Calculated properties

When the (110) surface plane of Pt<sub>5</sub>NiCu<sub>4</sub> (P4/mmm, #123) (film 3.8 angstroms in thickness) is calculated with EAM (force field), the surface energy σ is 2.6 J/m².